First-principles data

vdW-DF3-opt1 run on Ru2RhAl4 (space group R-3m) finished: density of states within about 0.2 eV of the Fermi energy = 0.416 states/eV per atom
SCAN run on Nb2Ru3IrCo2 (space group Pmm2) finished: density of states within about 0.2 eV of the Fermi energy = 0.887 states/eV per atom
DFT-LDA run on NaMnSb2 (space group P4/nmm) (remark: doubtful: it relaxed to a cell whose proportions differ from the given one's by over 8%) finished: density of states within about 0.2 eV of the Fermi energy = 0.658 states/eV per atom, highest spin moment of any atom = 2.981 μB
r²SCAN run on YRuPO (space group P4/nmm), (001) plane strained biaxially by -1% finished: unit-cell edge length a = 3.925 angstrom, unit-cell edge length c = 8.025 angstrom, D_calc = 6.365 g/cm3, mean distance to the closest neighbouring atom = 2.272 angstrom, shortest Ru–neighbor distance in the first coordination shell = 2.304 angstrom, first-shell Ru bond distance (max.) = 2.304 angstrom
EAM (force field) run on Co5Ni3Pt2 (space group Amm2) (remark: without LO-TO splitting) finished: highest Γ-point phonon frequency = 304 cm-1
MACE-MPA-0 (machine-learned potential) run on PuGe3 (space group Pm-3m) (remark: not the ground state) finished: aggregate compressional wave velocity V_P = 3.728 km s⁻¹, transverse elastic wave velocity in the polycrystal = 2.015 km s⁻¹, Θ_D (elastic) = 248.6 K
r²SCAN+D3(BJ) run on NaGaSe2 (space group Ibam) finished: D_calc = 4.652 g/cm3, mean distance to the closest neighbouring atom = 2.613 angstrom, unit-cell edge length a = 7.506 angstrom, lattice parameter b = 7.512 angstrom, unit-cell edge length c = 6.347 angstrom, average of the 8 shortest interatomic distances from the Na site = 3.193 angstrom
GGA-PBEsol run on AlBNP (space group P3m1) finished: volume per atom = 11.3 Å3/atom
r²SCAN run on In5PBi4 (space group I-4), pressurized to 3 GPa finished: volume per atom = 33.3 Å3/atom
r²SCAN run on Sn6Se5S (space group P-62m) finished: calculated E_gap = 0.00 eV
GGA-PBEsol run on Sc6Te2S (space group C2/m) finished: unit-cell edge length a = 11.29 angstrom, lattice parameter b = 3.765 angstrom, unit-cell edge length c = 9.037 angstrom, D_calc = 4.819 g/cm3, mean distance to the closest neighbouring atom = 2.688 angstrom, β angle of the conventional unit cell = 92.14 deg
HSE run on Cd4HgZnTe6 (space group P3m1), +3% [0001] uniaxial strain finished: calculated minimum direct energy gap = 0.947 eV, strain energy per atom = 5.549 meV per atom, uniaxial normal stress (compression negative) = 1.804 GPa
GGA-PBEsol run on HfTi3Se8 (space group C2/m) finished: density of states within about 0.4 eV of the Fermi energy = 0.300 states/eV per atom
GGA-PBEsol run on LiCrS2 (space group C2/m) finished: hole effective mass m_h* harmonically averaged over directions = 1.541 m0, highest spin moment of any atom = 2.488 μB [lab value: LiCrS2 (phase not stated): ordered moment = 2.26 μB (for Cr, 4.2 K)]
r²SCAN run on Co2Al2Ge (space group P-3m1) finished: volume per atom = 13.2 Å3/atom
HSE run on Mn3Al (space group P6_3/mmc) (remark: not the ground state) finished: density of states within about 0.2 eV of the Fermi energy = 0.321 states/eV per atom, spin polarisation of the electronic states near the Fermi level = -46.14 %, highest spin moment of any atom = 3.301 μB
HSE06+D3(BJ) run on C48H26N20 (space group P-1), pressurized to 4.5 GPa (remark: doubtful: the gap is so narrow that the bands may be crossed or inverted) finished: calculated minimum direct energy gap = 0.253 eV
DFT-LDA run on FeNi3S4 (space group P-43m), (001) plane strained biaxially by +1% finished: total magnetic moment per atom = 0.07 μB/atom
HSE run on CsInTe2 (space group Ama2) finished: calculated E_gap = 2.31 eV [lab value: CsInTe2 (I4/mcm): band gap = 2.16 eV]
MACE-MPA-0 (machine-learned potential) run on wurtzite SiGe finished: G_H = 46.44 GPa, aggregate Young's modulus Y (VRH) = 116.0 GPa, elastic tensor component C11 = 139.3 GPa, elastic tensor component C12 = 52.51 GPa, elastic tensor component C13 = 35.45 GPa, elastic tensor component C33 = 170.1 GPa
HSE06+BSE run on BiAlO3 (space group P2_1/m) finished: index of refraction at 589 nm (excitons included) = 2.360
HSE run on Au5Ag (space group P-62m) finished: calculated E_gap = 0.00 eV
r²SCAN run on Ga2AlB2N5 (space group R3m), pressurized to 3 GPa finished: calculated E_gap = 3.30 eV
HSE06+D3 run on C16H10ZnN4O2 (space group P-1) (remark: doubtful) finished: average electron effective mass = 5.06 m0